Calculated properties

amorphous InGaZnO4 (cooled at 3 K/ps), O atom (bonded to 1 In, 2 Ga and 1 Zn; 2.93 Å from the defect) at an O vacancy with one H 2.9 Å away (charge -1; as H on metal; the missing O was bonded to 3 In; the metals nearest to the vacant site are In at 1.9 Å, In at 1.9 Å, In at 2.0 Å, Zn at 2.9 Å and Ga at 3.5 Å) by r2SCAN (remark: not checked against measurements; a learned potential made the glass; metals trap two of the electrons, and in HSE06 such forms are almost never as stable as charge +1; includes a lasting rearrangement of the glass; without the cell's charged background, about 0.2 eV higher per unit of positive charge; with the core hole its sign may differ) → O 1s XPS binding energy shift (initial-state approximation) referenced to the mean of all O sites in the defect-free film 0.14 eV, defect-induced initial-state shift in the O 1s binding energy of the same atom 0.06 eV
amorphous In-Ga-Zn-O (In:Ga:Zn = 3:1:2), In atom (bonded to 6 O; 3.96 Å from the defect) at interstitial H (charge -1; as H on metal; nearest metals Zn at 1.7 Å, In at 1.9 Å, In at 2.2 Å, In at 2.8 Å and In at 3.2 Å) by LAK on r2SCAN geometries (remark: such values missed their lab check, which had only other elements; a learned potential made the glass; usually not the lowest form at this charge; the sign means little, as η is near 1) → ¹¹⁵In nuclear quadrupole coupling constant (C_Q) 130 MHz
HfZrO4 (Pc), C on O's site next to Sc on Hf's site, polar orthorhombic phase, Hf and Zr in alternate (001) planes, charge +2, spin 1/2, on the O site with 1 Hf and 2 Zr at a mean 2.11 Å, about C1 symmetry, nucleus: Zr with 6 O at 2.02 to 2.35 Å and 1 C at 2.22 Å, 2.22 Å from the atom with the most spin by HSE06 → f-electron spin density integrated over the atomic PAW sphere 0.002 electrons
anatase TiO$_{2}$:Mg,Sb (1 Mg and 2 Sb at Ti sites, 16-formula-unit cell), lowest arrangement found, stress-free, space group C2, the ideal anatase cell's axes a ≤ b by PBEsol on r2SCAN+rVV10 geometries (remark: this method missed its lab check) → ε$_{∞}$ along a 6.03, high-frequency relative permittivity ε$_{∞}$ in the b direction 6.03, c-axis electronic dielectric constant 5.71
Zr-site co-substituted SrZrO$_{3}$ perovskite (1 Mg + 1 W, 8-f.u. cell), lowest arrangement found, stress-free, space group P-1 by PBEsol (remark: not checked against measurements; its force constants are noisier than usual) → lowest zone-centre optical mode frequency (40-atom cell, LO–TO splitting neglected) 66 1/cm, highest zone-centre optical phonon frequency in the 40-atom cell without LO-TO splitting 818 1/cm
WSe$_{2}$ monolayer, one impact of a neutral 25 eV Ar atom, incident along the normal, on a line that passes 1.12 Å from Se at the top and 1.16 Å from W 1.7 Å below the top, slab at 0 K by r2SCAN molecular dynamics (remark: one trajectory, not a mean) → Ar projectile depth at deepest penetration (from the topmost host atom, positive downward) -0.55 angstrom, smallest projectile–Se internuclear distance during the collision 1.74 angstrom, smallest projectile–W internuclear distance during the collision 2.54 angstrom, maximum E$_{recoil}$ over all Se atoms of the slab 5.79 eV, maximum E$_{recoil}$ over all W atoms of the slab 4.22 eV
cubic MgO (Fm$\bar{3}$m, #225), Cu-for-Mg substitution (CuMg), charge 0, spin 1/2, about D4h symmetry, nucleus: O with 1 Cu at 2.03 Å and 5 Mg at 2.11 to 2.17 Å, 2.03 Å from the atom with the most spin, mean of 2 alike by HSE06 → ¹⁷O Fermi contact term -37.2 MHz, anisotropic ¹⁷O hyperfine coupling constant b (A∥ = a + 2b) -12.9 MHz, ¹⁷O quadrupole coupling constant -2.74 MHz, asymmetry parameter η 0.00, local spin population from Voronoi analysis 0.070 electrons, local s-channel spin population (PAW-sphere projection) 0.005 electrons
one adsorbed O atom on an Al(110) substrate by r2SCAN+rVV10 → nearest Al neighbor distance in the transition-state geometry of the most favorable hop 1.79 angstrom, height above the topmost atom of the clean surface at the saddle point of the lowest-barrier hop 0.35 angstrom, q$_{Bader}$ at the saddle point of the easiest hop -1.77 e, abs(μ$_{spin}$) on the adatom (Hirshfeld, easiest-hop saddle) 0.00 μ_B